When Sr3Cu2Zn2As4 (#164) is calculated with HSE12, the density of states within about 0.4 eV of the Fermi energy is 0.004 states/eV per atom.